r2SCAN meta-GGA predicts that Sc3Ge4 (#63) has an enthalpy of formation of -0.8 eV per atom.
r2SCAN meta-GGA gives LaAuAl (#12) a B0 of 66 GPa.